DFT results

- diamond cubic Si, F$_{i}$–B$_{Si}$ complex, charge 0, C1 but nearly Cs symmetry, local vibrational mode: the highest of 4, mainly a stretch of Si-B: HSE06 at r2SCAN's lattice harmonic wavenumber for a supercell of 64 lattice sites with single-k-point sampling 676 cm-1
- low-cristobalite SiO$_2$(101) (NH$_2$ coverage: 4.9 nm⁻²), band of the Hf-N stretch of N bonded to two C and Hf (mixed with the rock of CH3 bonded to C; rock of CH3 bonded to N; 2 modes per cell) at the reacting site after the step N-H* + Hf(NEtMe)4 → N-Hf(NEtMe)3* + HNEtMe, simulation cell of 1.6 nm²: rev-vdW-DF2 (remark: such values missed their lab check in r2SCAN+rVV10; one of several forms of this termination; the product may have lower forms) intensity-weighted harmonic frequency ΣI_iω_i/ΣI_i 553 cm-1